Computed values

Compound, Symmetry, System, Functional, Result
Re2S2TeSe, Imm2, -, PET-MAD-S 1.6 (machine-learned potential), V/N 20 Å³/atom
rhombohedral Pt₂NiSi₃, R3m, under biaxial strain of -3% in the (112̄0) plane, DFT-PBEsol, V/N 15 Å³/atom
tetragonal C₂ZnN₂, I4̄2d, keeping the C₂HgN₂ lattice, HSE06+D3, calculated VBM–CBM gap 7.2 eV
C2H2N2O, Pnma, at 3 GPa, HSE06+D3, calculated VBM–CBM gap 5.2 eV
monoclinic C₂₄H₁₆S₂, P2₁/c, at p = 0.5 GPa, r2SCAN+D3(BJ)-ATM, me* 1.92 m_0
orthorhombic Au₂CdGeS₄, Pmn2₁, under biaxial strain of +1.6% in the (100) plane, DFT (r2SCAN), V/N 24 Å³/atom
hexagonal Pu₂Co, P6̄2m, -, DFT-PBEsol, V/N 19 Å³/atom
cubic VCoGe, F4̄3m, -, WC, GH 97.66 GPa; polycrystalline Young's modulus (Hill) 251.7 GPa; total-energy difference E − E_P4/nmm -347.1 meV per atom; Poisson's ratio (Hill) 0.288; polycrystalline longitudinal sound velocity 6.661 km s⁻¹
triclinic In₂GaBNP₃, P1, under biaxial strain of +1% in the (010) plane, DFT (r2SCAN), me* 0.15 m_0
tetragonal Ag₂CoSnS₄, I4̄, under biaxial strain of -0.5% in the (001) plane, r2SCAN+rVV10, largest local spin magnetic moment μ_spin 2.347 Bohr magnetons
Co2Pt2Ni3, C2/m, +2.4% uniaxial strain along [010], PBEsol+SOC, calculated VBM–CBM gap 0.0 eV
monoclinic C₁₀H₄Br₂N₄S₄, P2₁/c, at p = 4 GPa, HISS, calculated lowest direct bandgap 1.993 eV; hole conductivity effective mass (directional harmonic mean) 0.992 m_0